{"formula": "Ba3BiN", "sg": "P63/mmc", "case": "element: N, hole: whole", "xc": "r2SCAN, with a whole hole", "N K-edge energy at the first inflection point (full core hole) [eV]": 396.0, "full-core-hole first-peak position in N 1s XAS [eV]": 397.0, "N K-edge XANES first-peak cross section (full core hole) [Mb]": 1.194, "energy of the strongest N K-edge peak (full core hole) [eV]": 400.4}
{"formula": "Ta3HfN6", "sg": "No. 11", "case": "element: N, hole: whole", "xc": "r2SCAN, with a whole hole", "N K-edge energy at the first inflection point (full core hole) [eV]": 396.8, "full-core-hole first-peak position in N 1s XAS [eV]": 398.8, "N K-edge XANES first-peak cross section (full core hole) [Mb]": 1.044, "energy of the strongest N K-edge peak (full core hole) [eV]": 403.7}